compound, symmetry, functional, result, lab value
TiSc2N3, P-3m1, r2SCAN, mass per unit volume 4.68 g/cm^3; formation energy ΔE_cp relative to the most competing phases 1 meV per atom; cohesive energy (E_coh) 6.62 eV atom⁻¹; density of states at the Fermi level 0.22 per eV per atom, -
HfGa2S4Cl2, P-3m1, r2SCAN+rVV10, mass per unit volume 4.11 g/cm^3; cohesive energy (E_coh) 4.39 eV atom⁻¹, -
TeSe2, C2, optB86b-vdW, mass per unit volume 5.77 g/cm^3; formation energy ΔE_cp relative to the most competing phases -9 meV per atom, -
MgZnNBr, Cmcm, r2SCAN, mass per unit volume 4.22 g/cm^3; formation energy ΔE_cp relative to the most competing phases 29 meV per atom; cohesive energy (E_coh) 3.20 eV atom⁻¹, -
CaGe, Cmcm, r2SCAN, mass per unit volume 3.80 g/cm^3; formation energy ΔE_cp relative to the most competing phases -55 meV per atom; cohesive energy (E_coh) 3.74 eV atom⁻¹; density of states at the Fermi level 0.34 per eV per atom, -
Hg2AgTe2I, Cmc2_1, r2SCAN, mass per unit volume 6.87 g/cm^3; formation energy ΔE_cp relative to the most competing phases 8 meV per atom; cohesive energy (E_coh) 1.83 eV atom⁻¹, -
Li5CuSi2, P-4m2, r2SCAN, mass per unit volume 2.39 g/cm^3; formation energy ΔE_cp relative to the most competing phases 37 meV per atom; cohesive energy (E_coh) 2.88 eV atom⁻¹; density of states at the Fermi level 0.28 per eV per atom, -
zinc-blende aluminium phosphide, -, r2SCAN+rVV10, mass per unit volume 2.35 g/cm^3; formation energy ΔE_cp relative to the most competing phases -561 meV per atom; cohesive energy (E_coh) 4.37 eV atom⁻¹, "density = 2.38 g/cm³ (298 K), cohesive energy = 197.6 kcal/mol (atomization energy per formula unit)"
Sm3SbO7, Amm2, r2SCAN, mass per unit volume 7.43 g/cm^3; formation energy ΔE_cp relative to the most competing phases 10 meV per atom, -
TmMgPb, I4/mmm, r2SCAN, mass per unit volume 8.72 g/cm^3; formation energy ΔE_cp relative to the most competing phases -68 meV per atom; density of states at the Fermi level 0.29 per eV per atom, -
K4LiBi2, R-3m, PBE, mass per unit volume 3.39 g/cm^3; formation energy ΔE_cp relative to the most competing phases 55 meV per atom; cohesive energy (E_coh) 1.81 eV atom⁻¹; density of states at the Fermi level 0.14 per eV per atom, -
NaCdSb, Pnma, r2SCAN+rVV10, mass per unit volume 5.39 g/cm^3; cohesive energy (E_coh) 2.18 eV atom⁻¹, -
ScI3Cl2, C2/c, r2SCAN+rVV10, mass per unit volume 3.62 g/cm^3; cohesive energy (E_coh) 3.26 eV atom⁻¹, -
3R-tantalum(IV) sulfide, -, rev-vdW-DF2, mass per unit volume 7.02 g/cm^3; density of states at the Fermi level 0.79 per eV per atom, TaS2 (phase not stated): density = 6.86 g/cm³
TiLi2N2, I-42d, r2SCAN+rVV10, mass per unit volume 2.85 g/cm^3; formation energy ΔE_cp relative to the most competing phases 85 meV per atom; cohesive energy (E_coh) 4.74 eV atom⁻¹, -
Y3CI4, C2/m, r2SCAN+rVV10, mass per unit volume 5.35 g/cm^3; formation energy ΔE_cp relative to the most competing phases 28 meV per atom; cohesive energy (E_coh) 4.64 eV atom⁻¹; density of states at the Fermi level 0.31 per eV per atom, -
yttrium hexaboride, Pm-3m, r2SCAN, mass per unit volume 3.73 g/cm^3; formation energy ΔE_cp relative to the most competing phases 16 meV per atom; density of states at the Fermi level 0.11 per eV per atom, density = 3.72 g/cm³ (288 K)
cubic potassium hexafluoroantimonate(V), -, r2SCAN+rVV10, mass per unit volume 3.63 g/cm^3; formation energy ΔE_cp relative to the most competing phases 11 meV per atom; cohesive energy (E_coh) 3.94 eV atom⁻¹, density = 3.457 g/cm³ (cubic)
ScNiSn, Pnma, r2SCAN, mass per unit volume 6.84 g/cm^3; formation energy ΔE_cp relative to the most competing phases -21 meV per atom; cohesive energy (E_coh) 4.63 eV atom⁻¹; density of states at the Fermi level 0.44 per eV per atom, -
Rb2GeI2Br2, Fmm2, r2SCAN+rVV10, mass per unit volume 4.05 g/cm^3; formation energy ΔE_cp relative to the most competing phases 4 meV per atom; cohesive energy (E_coh) 2.93 eV atom⁻¹, -
TiZr2Te, I-4, r2SCAN, mass per unit volume 6.88 g/cm^3; formation energy ΔE_cp relative to the most competing phases 81 meV per atom; cohesive energy (E_coh) 5.06 eV atom⁻¹; density of states at the Fermi level 0.75 per eV per atom, -
ZnTl4Cl6, R-3c, r2SCAN+rVV10, mass per unit volume 5.89 g/cm^3; formation energy ΔE_cp relative to the most competing phases 38 meV per atom; cohesive energy (E_coh) 2.98 eV atom⁻¹, -
KYI3, P63/m, r2SCAN+rVV10, mass per unit volume 4.21 g/cm^3; formation energy ΔE_cp relative to the most competing phases 75 meV per atom; cohesive energy (E_coh) 3.42 eV atom⁻¹; density of states at the Fermi level 0.50 per eV per atom, -
BaSbI, P4/nmm, r2SCAN+rVV10, mass per unit volume 5.77 g/cm^3; cohesive energy (E_coh) 3.68 eV atom⁻¹; density of states at the Fermi level 0.126 per eV per atom, -
MgAg2Na2Te3, P6_3mc, PBE, mass per unit volume 4.88 g/cm^3; formation energy ΔE_cp relative to the most competing phases 11 meV per atom; cohesive energy (E_coh) 2.62 eV atom⁻¹, -
Be3Sc3SiAs, R3m, r2SCAN+rVV10, mass per unit volume 3.52 g/cm^3; formation energy ΔE_cp relative to the most competing phases 92 meV per atom; cohesive energy (E_coh) 4.69 eV atom⁻¹; density of states at the Fermi level 0.30 per eV per atom, -
K3Pd4Au11, P6/mmm, r2SCAN, mass per unit volume 12.13 g/cm^3; formation energy ΔE_cp relative to the most competing phases 10 meV per atom; cohesive energy (E_coh) 3.36 eV atom⁻¹; density of states at the Fermi level 0.23 per eV per atom, -
Tb2GeTe, R-3m, r2SCAN+rVV10, mass per unit volume 7.81 g/cm^3; formation energy ΔE_cp relative to the most competing phases -28 meV per atom; density of states at the Fermi level 0.11 per eV per atom, -
Li3AgCr2O8, P-1, r2SCAN, mass per unit volume 3.59 g/cm^3; formation energy ΔE_cp relative to the most competing phases 36 meV per atom; cohesive energy (E_coh) 4.53 eV atom⁻¹, -
Pt2CuS4, P2/m, r2SCAN, mass per unit volume 7.71 g/cm^3; formation energy ΔE_cp relative to the most competing phases -8 meV per atom; cohesive energy (E_coh) 4.31 eV atom⁻¹, -
Na2Zn2AsP, P-6m2, PBEsol, mass per unit volume 3.80 g/cm^3, -
NbBaO2N, P4mm, r2SCAN, mass per unit volume 6.26 g/cm^3; formation energy ΔE_cp relative to the most competing phases 25 meV per atom; cohesive energy (E_coh) 6.31 eV atom⁻¹, -